BaSrSi in F$\bar{4}$3m was studied in DFT (PBEsol), where its formation energy per atom equals -0.32 eV/atom.
K$_{3}$SbTe$_{3}$ in R3m was studied in MS2, where its formation energy per atom equals -0.79 eV/atom.
KRbSiF$_{2}$Cl$_{4}$ in Cm was studied in r2SCAN+D3(BJ) (remark: doubtful: it includes the strain energy of another functional's geometry), where its formation energy per atom equals -2.33 eV/atom.
Within DFT (PBEsol), CaYSe2 in P4/mmm is found to have a formation energy per atom of -1.94 eV/atom.
Within PET-OMAD-S (machine-learned potential), Ag$_{3}$AuAl in Cm is found to have a formation energy per atom of -0.12 eV/atom.
Nb$_{4}$GaSi in I422 was studied in hybrid DFT (HSE06), where its formation energy per atom equals -0.52 eV/atom.
Within MACE-MPA-0 (machine-learned potential), CsKPdO$_{2}$ in C2/m is found to have a formation energy per atom of -1.05 eV/atom.
Within optB86b-vdW, Mg$_{2}$HfPt$_{3}$ in P4/mmm (remark: doubtful: it includes the strain energy of another functional's geometry) is found to have a formation energy per atom of -0.93 eV/atom.
TiLiB in Cmcm was studied in BEEF-vdW (remark: doubtful: it relaxed to a cell whose proportions differ from the given one's by over 8%), where its formation energy per atom equals -0.35 eV/atom.
Ca$_{2}$Zn$_{2}$SiGe in P$\bar{6}$m2 was studied in DFT (r2SCAN), where its formation energy per atom equals -0.57 eV/atom.
Within DFT (LDA), Cd$_{2}$Zn$_{3}$SeTe$_{4}$ in R3m (remark: doubtful: it includes the strain energy of another functional's geometry) is found to have a formation energy per atom of -0.28 eV/atom.
KNa$_{3}$SiCN$_{4}$ in Cm was studied in PET-OMat-S (machine-learned potential), where its formation energy per atom equals -0.32 eV/atom.